Task: estimate the LC-ωPBE-D3(BJ)/SMD//B3LYP-D4 result for the oxidation of the Si–Ge bond in the SiGe cluster model Si(GeH3)(OH)2-GeH3 by ClO⁻ in water (3 further explicit waters, etchant at 1 mol/L, multistep oxidation) (remark: this method missed its lab check; the vibrations don't confirm a saddle).
Answer: ΔG of TS1 for Si-O bond formation at 25 °C with respect to the separate reactants 47.3 kJ mol⁻¹

Q: What does ωB97M-V/C-PCM//B3LYP-D4 give for the aqueous cleavage of the Si-Cl bond of SiH3-Cl by water (3 further explicit waters, in pure water, associative path) (remark: this method missed its lab check; no saddle was found, so a constrained structure stands in for it)?
A: The ΔG of TS1 for Si-O bond formation at 25 °C with respect to the separate reactants is 22.7 kJ mol⁻¹.

Task: estimate the LC-ωPBE-D3(BJ)/SMD//B3LYP-D4 result for the cleavage of the Si–H bond in the Si(OSiH3)3–H cluster model of native silicon oxide by NH2O⁻ in aqueous solution (3 further explicit waters, etchant at 1 mol/L, associative path) (remark: this method missed its lab check; in ωB97M-V/SMD it lies below a neighboring minimum, so is no barrier from that side).
Answer: ΔG of TS1 for Si-O bond formation at 25 °C with respect to the separate reactants 33.0 kJ mol⁻¹

Task: estimate the ωB97M-V/C-PCM//B3LYP-D4 result for the aqueous cleavage of the Si-N bond of Si(OH)2-NH in the ring Si(OH)2NH(SiH2NH) (a cluster model of silicon nitride) by HF with H3O⁺ (3 further explicit waters, etchant at 1 mol/L, its parts already together, associative path) (remark: this method missed its lab check; in ωB97M-V/SMD it lies below a neighboring minimum, so is no barrier from that side).
Answer: Gibbs free energy of the first transition state (Si-F bond formation and 2 H transfers) relative to the separated reactants at 25 °C -18.6 kJ mol⁻¹